First-principles data

Within HSE06, Hg4Mg3Se2Te5 (space group R3m, no. 160) (under 2 GPa) is found to have a calculated VBM–CBM gap of 0.66 eV.